Computed values

crystal; symmetry; method; formation energy from the elements [eV atom⁻¹]; expt.
UAl3 (uranium trialuminide); Pm-3m; optB88-vdW; -0.2; formation enthalpy = -27.3 kcal/mol (298 K)
gamma′-Fe4N; Pm-3m; BEEF-vdW, with its ensemble's spread; 0.0; formation enthalpy = -2.55 kcal/mol (298 K)
BaMnF4 (barium manganese tetrafluoride); Cmc21; DFT-r2SCAN; -3.6; -
L12-ordered PtFe3; -; OFR2; -0.1; -
TbVO4 (terbium orthovanadate); I41/amd; LAK; -3.3; -
Rb2CuCl4 (rubidium tetrachlorocuprate(II)); Cmce; r²SCAN+D4; -1.7; -
olivine-type Mg2GeSe4; -; vdW-DF-cx; -0.8; -
FeB-type hafnium monosilicide; Pnma; DFT-PBE; -0.8; formation enthalpy = -34 kcal/mol (298 K, listed as formation energy)